Calculated properties

Task: estimate the PBEsol result for the band of the O-H stretch of weakly hydrogen-bonded OH bonded to two Al and Mo (one mode per cell) at the reacting site before the step O-H* + (O)2MoF4* → (O)3MoF3* + HF (earlier: MoF6 binds at O-H and loses F as HF, then the grafted group loses F as HF to another O-H) on hydroxylated α-Al2O3(0001) surface with 15.3 bridging OH groups per nm² (1.4 nm² cell) (remark: not checked against measurements; rough, from few k-points).
Answer: infrared intensity per cell, sum of the two in-plane polarizations 440 km/mol

Q: What does optB88-vdW//rev-vdW-DF2 give for the reaction of surface-bound HfBr4 with one hydrogen adatom to yield HfBr3 and HBr, both adsorbed, on the Si-terminated (210) face of HfSi (b axis shortest, a axis longest) (remark: this method puts whole depositions too far uphill)?
A: The reaction energy E_rxn, non-interacting separate adsorbates is 1.46 eV.

Task: estimate the RPBE on rescaled r2SCAN geometries result for the substitutional Mn-Mn pair on Cu sites in cubic Cu (space group Fm-3m, cubic) (108-site supercell, 3.55 Å apart, on lattice sites 3.57 Å apart, sharing 4 host neighbours, parallel moments) (remark: the same calculation in r2SCAN missed its lab check on indium's pairs in Cu and Ag).
Answer: pair binding energy (positive when binding is favorable) 0.042 eV

Q: What does r2SCAN give for an added Mo atom in orthorhombic RhSi (space group Pnma, orthorhombic) (having taken the site of one Rh, which it pushed off)?
A: The partial charge on molybdenum from Bader analysis is 0.50 e, the local magnetic moment on Mo is 0.68 μ_B, the defect relaxation volume is 23.1 Å^3, the minimum Mo-Si distance is 2.46 Å and the minimum Mo-Rh distance is 2.61 Å.

Task: estimate the LDA result for Be-doped polar orthorhombic HfO2 (Pca2₁) with Be on 3.12% of cation sites and charge-compensating vacancies on 1.56% of O sites ((111) film at -2% biaxial strain, one quasi-random Hf31BeO63 cell, lowest unconstrained path found for polarization reversal in 32 formula units) (remark: not checked against measurements).
Answer: transition-state energy for polarization switching, relative to the initial polar state 33.7 meV per formula unit

Task: estimate the r2SCAN+rVV10 result for antipolar orthorhombic (Pbca) Hf0.5Zr0.5O2 doped with 6.25 cat.% Tm, charge-compensated by oxygen vacancies on 1.56% of the O sites (stress-free, one quasi-random Hf15Zr15Tm2O63 cell).
Answer: mean Bader net atomic charge on thulium 2.20 e, mean Bader net atomic charge on hafnium 2.73 e, mean Bader net atomic charge on zirconium 2.69 e and mean Bader net atomic charge on oxygen -1.36 e

Task: estimate the HSE06 result for a defect pair of a sulfur substitutional and a bismuth substitutional in Ge-I (at the measured lattice, charge 0, spin 1/2, about Cs symmetry, nucleus: Ge with 4 Ge at 2.44 to 2.45 Å, 2.44 Å from the atom with the most spin, mean of 2 alike) (remark: this charge is never the stable one; sensitive to the k-mesh; the isotropic part lacks core polarization).
Answer: ⁷³Ge hyperfine principal value A1 (ordered by increasing magnitude) -18.0 MHz, ⁷³Ge hyperfine principal value A2 (ordered by magnitude) -19.0 MHz and principal component of A(⁷³Ge) with the largest absolute value -26.1 MHz

Q: What does HSE06 give for O interstitial near the SiO2–Si(110) interface (4.8 Å into the amorphous SiO2 from interface 1, bonded to 2 Si at charge 0, bonded to 2 Si at charge -2, Fermi level at the VBM of Si, against O2 molecules) (remark: one site in one model; the defect moves or rebonds away from this site; its depth differs with its charge; not checked against measurements)?
A: The defect formation energy in charge state -1 is 2.16 eV.

Q: What does r2SCAN ΔSCF on HSE06 geometries give for an O atom (bonded to 1 Ga at 1.84 Å, 1 Zn at 1.96 Å and 1 In at 2.05 Å; 1.5 Å from the defect's centre; 5.9 Å into the amorphous In3GaZn2O8 from the interface) at an O vacancy (charge 0; 6.8 Å into the amorphous In3GaZn2O8 from the interface) in a stack of a-Al2O3 on a-In3GaZn2O8 (remark: atoms' shifts narrowly missed their lab check; one small model of the interface; includes a wider rearrangement of the stack; atoms move off their sites)?
A: The O 1s CLS vs. the same atom with the defect absent is -0.53 eV.

Q: What does ωB97M-V//ωB97X-D3(BJ) give for the reactant complex of the gas-phase protolysis MoH2(EtCp)2 + CH3OH → MoH2(CH3O)(EtCp) + EtCpH (singlet; EtCpH: 1-ethylcyclopentadiene) (remark: not checked against measurements)?
A: The enthalpy relative to the separated reactants at 298 K is -30.0 kJ mol⁻¹.

Task: estimate the r2SCAN+rVV10 result for the band of the skeletal bend at C bonded to three C and Ru (the 3rd highest in wavenumber of 4 such; 2 modes per cell) at the reacting site after the step O-H* + Ru(EtCp)(dmpd) → O-Ru(dmpd)* + EtCpH (dmpd = 2,4-dimethylpentadienyl) on α-cristobalite SiO2(101) with 4.9 single silanols per nm² (1.6 nm² cell) (remark: such values missed their lab check in r2SCAN+rVV10; the product may have lower forms).
Answer: harmonic frequency ω of the band's lowest-frequency mode 538 1/cm and harmonic wavenumber of the highest mode in the band 560 1/cm

Task: estimate the HSE06 result for a defect pair of a manganese substitutional on gallium and a boron substitutional on gallium in alpha-GaN (charge +1, spin 3/2, about C1 symmetry, nucleus: Ga with 4 N at 1.93 to 2.01 Å, 3.17 Å from the atom with the most spin).
Answer: e²qQ/h for ⁶⁹Ga 22.7 MHz, quadrupole asymmetry parameter 0.04, ∫(ρ↑ − ρ↓) dV over the atom's Voronoi cell 0.006 electrons, site-projected net spin of s character (PAW sphere) 0.003 electrons, PAW-sphere p spin population of the atom 0.004 electrons and integrated d spin density inside the atomic PAW sphere -0.001 electrons

Task: estimate the r2SCAN result for Co on Al's site in rhombohedral LaAlO3 (space group R-3c) (charge 0) (remark: such values missed their lab check).
Answer: ΔEB(O 1s) relative to the perfect crystal (initial state, mean of 6 atoms 1.9 Å from the defect centre) 0.33 eV

Q: What does PBEsol give for Ge on Al's site in AlSb (space group F-43m) (charge -1, Ge relaxed off the site, like an interstitial beside a vacancy) (remark: from a small supercell, whose images affect the defect strongly)?
A: The on-site spring constant k_min of germanium in the most compliant direction is 3.8 eV/Å², the middle eigenvalue of the on-site force-constant matrix of Ge is 7.6 eV/Å² and the maximum principal value of the onsite force-constant tensor Φii of the germanium atom is 7.6 eV/Å².

Task: estimate the LAK on r2SCAN geometries result for a Zn atom (neighbours O at 1.92, 1.95 and 1.97 Å; H at 1.81 Å; nearest metal Zn at 3.06 Å; 1.81 Å from the defect) at interstitial H (charge -1; as H on metal; nearest metals Zn at 1.8 Å, In at 1.9 Å, Zn at 2.3 Å, Zn at 2.9 Å and In at 3.5 Å) in amorphous InZnO_x (In/Zn = 2/1) (remark: such values missed their lab check; a learned potential made the glass; usually not the lowest form at this charge).
Answer: nuclear quadrupole coupling constant C_Q of ⁶⁷Zn 27.1 MHz and η (EFG) 0.60

Task: estimate the result of a collision-limit estimate on CCSD(T)//PBE0-D3(BJ) for the gas-phase reaction Sc(SiH3)3 → Sc(SiH3)2 + SiH3 (remark: not checked against measurements; the program warned about an electronic state).
Answer: log₁₀ of the upper-bound high-pressure-limit rate coefficient in s⁻¹ at 200 °C -7.8, log₁₀ of the upper-bound high-pressure-limit rate coefficient in s⁻¹ at 300 °C -3.3 and log₁₀ of the upper-bound high-pressure-limit rate coefficient in s⁻¹ at 400 °C -0.1